{"formula": "HfO2", "sg": "Pca21", "case": "C on O's site next to F on O's site, charge +2, spin 1/2, on the O site with 3 Hf at a mean 2.10 Å and the O site with 3 Hf at a mean 2.10 Å, about C1 symmetry, nucleus: Hf with 6 O at 2.09 to 2.30 Å and 1 C at 2.23 Å, 2.23 Å from the atom with the most spin", "xc": "DD-PBE0 on HSE06 geometries", "remark": "the electron may be partly the host's own", "N↑ − N↓ in the atom's Voronoi cell [electrons]": 0.043}